First-principles data

monoclinic C$_6$H$_2$F$_4$O$_2$ in P2$_1$/c, no. 14, +3% biaxial strain in the (010) plane, other dimensions held by r2SCAN+D3(BJ) -> electron band mass 0.63 m₀
monoclinic Si$_2$HCl$_5$ in P2$_1$/c, no. 14 by HLE16 (remark: doubtful) -> electron band mass 8.56 m₀
hexagonal Al$_2$LiAgO$_4$ in P$\bar{6}$m2, no. 187 by DFT-r2SCAN -> electron band mass 0.65 m₀
rhombohedral LiSbO$_3$ in R$\bar{3}$c, no. 167 by vdW-DF -> electron band mass 0.52 m₀
trigonal Hf$_2$SnS$_4$Se$_2$ in P3m1, no. 156, at 1 GPa by rev-vdW-DF2 -> electron band mass 0.46 m₀
cotunnite (PbCl2) in Pnma, +2.25% shear strain between [010] and [100] by DFT-HSE06 -> electron band mass 0.92 m₀
rhombohedral KF$_2$H in R$\bar{3}$m, no. 166 by DFT-r2SCAN -> electron band mass 0.65 m₀
rhombohedral K$_2$CdSnI$_6$ in R3, no. 146 by r2SCAN+D3(BJ) -> electron band mass 0.36 m₀
rhombohedral WCl$_6$ in R$\bar{3}$, no. 148 by HLE17 (remark: doubtful) -> electron band mass 1.94 m₀
Ge$_2$S$_3$Se, 2D form by r2SCAN-L (remark: doubtful) -> electron band mass 0.30 m₀
monoclinic C$_6$H$_3$F$_3$ in C2/c, no. 15, at 4.5 GPa by r2SCAN+D3(BJ) -> electron band mass 2.92 m₀
tetragonal BaMg$_2$P$_2$ in I4/mmm, no. 139 by DFT-PBEsol -> electron band mass 0.28 m₀